rev-vdW-DF2 run on bare rutile GeO2(110), ordered monolayer of the carboxylic acid C19H38O2 (R-COOH → RCOO* + H*, R = octadecyl, H* on a surface anion), 2.8 molecules per nm², 1 per cell (remark: this kind of calculation missed its lab check; sensitive to the slab's thickness; such changes were mostly too negative) finished: work function change upon coating (vacuum level shift, no band bending) = -2.52 eV
RPBE//rev-vdW-DF2 run on CH3CH(CH2)CH3 ligand loss, Al(CH3CH(CH2)CH3)2(C5H4Et)(ads) → Al(CH3CH(CH2)CH3)(C5H4Et)(ads) + CH3CH(CH2)CH3(ads), on the mixed Al/Ir-terminated IrAl(110) surface (remark: an adsorbate's ring lies on the surface, and has nearly left its metal; only an estimate, as no saddle converged) finished: reaction barrier measured from the adsorbed reactant = 0.45 eV
HSE06 ΔSCF on r²SCAN geometries run on amorphous indium gallium zinc oxide with an atomic ratio of In:Ga:Zn = 5:1:6, O atom (neighbours Zn at 1.99 Å (which has 4 O), Zn at 1.99 Å (3 O), Zn at 2.01 Å (4 O), In at 2.29 Å (6 O); 2.37 Å from the defect) at an O vacancy holding two H (charge 0; as two H on metals; the missing O was bonded to 4 Zn; nearest metals Zn at 1.9 Å, Zn at 1.9 Å, Zn at 1.9 Å, Zn at 2.2 Å and Ga at 3.5 Å) (remark: not checked against measurements; a learned potential made the glass) finished: O 1s XPS binding energy shift vs. the mean over O atoms in the defect-free film = 0.40 eV
GGA-PBEsol run on Si(100)-(2×1):H,NH2 (one of each per dimer, NH2 at the same end of every dimer in a row), band of the wag of NH2 bonded to Si (4 modes per cell), 1.2 nm² surface cell finished: ω_harm (intensity-weighted mean) = 521 cm^-1